DFT results

Task: estimate the r²SCAN+rVV10//rev-vdW-DF2 result for the dissociation of adsorbed CH$_{3}$OH into CH$_{2}$OH* and H* on Ir(111) bearing 1.9 hexafluoroacetylacetonate per nm² (1.61 nm² cell, hfac: hexafluoroacetylacetonate) (remark: the same calculation in rev-vdW-DF2 missed its lab check on clean surfaces' barriers; any barrier to entering the layer is left out).
Answer: energy of the activated complex relative to the reactant in the gas phase -0.24 eV

Task: estimate the r²SCAN on r²SCAN+rVV10 geometries result for 2H-WS2 (P63/mmc) with N on 1% of the S sites (3.7×10²⁰ cm⁻³) (bulk layered crystal, periodic array of neutral dopants, at the undoped r2SCAN+rVV10 lattice, no spin-orbit coupling) (remark: the same calculation in HSE06 missed its lab check).
Answer: rigid-band optical effective mass of the undoped host along the c axis at the same hole density 0.788 m0 and optical effective mass perpendicular to the c axis of the undoped host in the rigid-band approximation at the same hole concentration 0.679 m0

Q: What does DFT (r2SCAN) give for SiC (polytype 4H, P63mc) with 3.8×10²⁰ cm⁻³ of In impurities at 0.781% occupancy of the C sublattice (charge-neutral periodic doping, hexagonal site bonded to 4 silicon atoms, cell fixed to the undoped r2SCAN lattice, dopant site symmetry 3m, no spin-orbit interaction) (remark: not checked against measurements; another form is close in energy, and other methods may prefer it)?
A: The calculated mean energy of the second-lowest minority-spin In p level in the gap (above the valence band edge) is 1.62 eV, the calculated bottom of the second-lowest minority-spin In p level in the gap (above the valence band edge) is 1.43 eV, the calculated top of the second-lowest minority-spin In p level in the gap (above the valence band edge) is 1.85 eV, the filling of the second-lowest minority-spin In p level in the gap is 51 % and the share on In of the second-lowest minority-spin In p level in the gap is 32 %.

Q: What does harmonic transition-state theory on r²SCAN+rVV10//rev-vdW-DF2 give for the reaction SiH3N(CH3)2* → N(CH3)2* + SiH3* on Ni-terminated δ-Ni2Si(100) (axes b < a < c) precovered with 22.9 Ni per nm² (1.05 nm² surface supercell) (remark: the same calculation in rev-vdW-DF2 missed its lab check on clean surfaces' barriers; may include the slab's own magnetism; may be too fast, as any rise to the separated fragments isn't counted)?
A: The log10 of the reaction probability per incident gas molecule at 300 °C is 0.0.

Task: estimate the r²SCAN+rVV10 result for the C$_\text{i}$ defect in GaAlSb$_{2}$ (No. 115) (ordered alloy).
Answer: Bader charge of the C atom in charge state +1 -1.89 e, Bader charge of the C atom in charge state 0 -1.90 e, Bader charge of the C atom in charge state -1 -2.11 e and Bader charge of the C atom in charge state -2 -2.11 e

Task: estimate the hybrid DFT (HSE06) result for a near-interface V_Si in the HfO$_{2}$/SiO$_{2}$/Si(001) gate stack (site coordinated to 4 Si in the Si layer, 4.4 Å below its upper (001) interface with SiO$_{2}$ (interface 1)) (remark: one site in one model; a metastable level; a nearby site is lower; a lower state of another sort isn't counted; a broken-symmetry spin state; this method missed its lab check).
Answer: ε(+1/0) − E$_{VBM}$, Si 0.10 eV, E$_{CBM}$(Si) − ε(+1/0) 1.03 eV, (+1/0) charge transition level above the a-SiO$_{2}$ VBM 4.06 eV, depth of the (+1/0) defect level below the conduction band edge of amorphous SiO$_{2}$ 3.41 eV, (+1/0) charge transition level above the a-HfO$_{2}$ VBM 3.31 eV and depth of the (+1/0) defect level below the conduction band edge of amorphous HfO$_{2}$ 2.25 eV

Task: estimate the LC-ωPBE result for a Ge dangling bond (backed by three Ge) near the interface of GeO2 on Ge(001) (1.5 Å into the Ge from interface 2, total charge 0, reaction: Ge• + HF → Ge-F + H) (remark: one path at one site in one model; not checked against measurements).
Answer: reaction energy ΔE$_{r}$ with non-interacting reactants and non-interacting products 1.50 eV

Task: estimate the ωB97M-V//r²SCAN+rVV10 result for the reaction La(PEt3)* + PEt3(g) → La(PEt3)2* at a top La atom (originally bonded to 8 Cl) on (10$\bar{1}$0) LaCl$_{3}$ (surface unit cell of 1.96 nm²) (remark: not checked against measurements; a state may be metastable).
Answer: reaction energy of the ligand's uptake -0.46 eV